* orthorhombic potassium niobate: evGW0@r2SCAN computed band gap E_g 3.7 eV
* rock-salt PbSe (space group Fm-3m), +3% shear strain between [110] and [001]: GFN1-xTB (tight binding) elastic strain energy 1.260 meV/atom, shearing stress 0.475 GPa
* Ga1 Ni1 Ru2 (space group P4/mmm): OFR2 V/N 13 Å^3/atom
* Al1 As4 Ga4 N1 (space group P1): DFT (PBEsol) incompressibility 84 GPa